According to HISS, V_O with added N near the a-ZrO2/a-Al2O3 interface (0.1 Å deep in a-Al2O3, measured from interface 1) (remark: one site in one model; a metastable level in HSE06; includes a wider rearrangement of the stack; the same calculation in HSE06 missed its lab check) has a (0/-1) charge transition level above the VBM of amorphous ZrO2 of 2.91 eV.